atomic N adsorbed on Ru(0001) precovered with 1.9 (MeCp) per nm², 1.59 nm² cell
functional: rev-vdW-DF2
remark: this method missed its lab check on clean surfaces; the clean surface's cell may differ in width
change in adsorption energy relative to the clean surface (positive = weaker binding): -0.01 eV